DFT results

According to DFT-PBEsol, Al incorporated on the Si sublattice in tetragonal Si1 Ti1 Y1 (space group P4/nmm, tetragonal) (12.5% Al substitution) has a unit cell dimension a of 4.003 Å, a unit-cell edge length c of 7.545 Å, a mean dopant–neighbour distance over the 9 closest atoms of 2.896 Å and a relative change in volume per atom of 1.081 %.